Computed values

1. Mn2YSe4 (Cmcm, No. 63): r2SCAN meta-GGA mean Bader basin volume (Y) 15.3 Å³, mean Bader basin volume (Mn) 11.9 Å³, mean Bader basin volume (Se) 28.7 Å³